Formula & Symmetry & Functional & zz component of the Zn electric-field-gradient tensor in its principal axis system [×10²¹ V/m²] & (Vxx − Vyy)/Vzz at the Zn site & Zn quadrupolar coupling magnitude [MHz] & Highest Zn NQR frequency [MHz] \\
\hline
orthorhombic Zn2Pd3La2 & Cmcm, no. 63 & r²SCAN & -1.62 & 0.07 & 4.77 & 1.43 \\